[r2SCAN+D3(BJ)] ScAs3S6 [P21/m], Sn substituting for As (site 1 of 3), 1 in 12 (remark: doubtful: the cells may differ in a second way, such as a distortion that only some of them made, so their differences needn't come from the stated change): energy of substitution = -0.40 eV
[r2SCAN+SOC] Ta2TiSiC4 [P3m1], point defect Bi_Ta (site 1 of 2), 1-in-8 replacement: energy of substitution = 4.87 eV
[rVV10] TaCoTe2 [P2_1/c], point defect Se_Te (5-fold site), 1-in-16 replacement: energy of substitution = -0.42 eV
[AM05] cubic Laves phase TiCo2, point defect La_Ti, 1-in-8 replacement (remark: doubtful: it includes the strain energy of another functional's geometry): energy of substitution = 1.88 eV
[mBEEF] Ag2B2S3Se [C2], point defect As_S (site 2 of 2), 1-in-12 replacement (remark: doubtful: it includes the strain energy of another functional's geometry): energy of substitution = 1.47 eV
[r2SCAN+SOC] NbTi2Si2C5 [P3m1], Sb substituting for Si (site 1 of 2), 1 in 8: energy of substitution = 2.80 eV
[DFT-PBEsol] ZrNi2Si2 [I4/mmm], point defect Pd_Ni, 1-in-10 replacement: energy of substitution = 0.25 eV
[SCAN+rVV10] Cs2CuBrCl6 [I4/mmm], I substituting for Br, 1 in 4 (remark: doubtful: it includes the strain energy of another functional's geometry): energy of substitution = -0.17 eV